{"formula": "CeMg2Si2-type As2BaPd2", "measured": "a = 4.346, c = 5.758 Å (CeMg2Si2 type)", "xc": "PBEsol", "lattice constant a [Å]": 4.331, "lattice constant c [Å]": 5.601, "density [g/cm³]": 7.902, "mean distance to the nearest neighbour [Å]": 2.721}
{"formula": "AlCGaO", "sg": "P3m1, No. 156", "case": "at 15 GPa", "xc": "PET-OMat-S (machine-learned potential)", "volume [Å³/atom]": 11.2}